First-principles data

compound  space group  system  functional  remark  calculated E_gap [eV]  experiment
ZnO (zinc oxide)  I4/m, no. 87  (110) slab, slab thickness = 11.6 Å  vdW-DF2  -  1.33  bulk ZnO (phase not stated): band gap = 3.2 eV (near room temperature)
LaAg4Al2  I4/mmm  -  DFT (PBEsol)  -  0.00  -
ordered CdS0.5Se0.5(100)  Pmmn, no. 59  slab thickness = 9.7 Å  HISS  doubtful  0.46  -
Y3PtIn5  P-62m  (10-10) surface, 12.8 Å film  HSE06 hybrid DFT  -  0.00  -
ordered CdS0.6Se0.4  Immm, no. 71  -  r2SCAN meta-GGA  -  0.25  -
Ca3Mg2Al7(100)  C2/m, no. 12  slab thickness = 13.8 Å  HSE06 hybrid DFT  -  0.00  -
SrMgGe  Pnma, no. 62  -  HSE06 hybrid DFT  -  0.41  -
La2Rh3Zn  P63/mmc, no. 194  -  r2SCAN+SOC  -  0.00  -
TaVO5  P4/n, no. 85  -  MS1  -  2.17  -
Ca4H3F5  P-43m, no. 215  -  HSE06 hybrid DFT  -  6.35  -
OsTlO3(11-20)  R-3, no. 148  slab thickness = 5.4 Å  HISS  -  0.52  -
Ti2Se3(10-11)  R-3c, no. 167  slab thickness = 10.3 Å  HSE06 hybrid DFT  -  0.39  -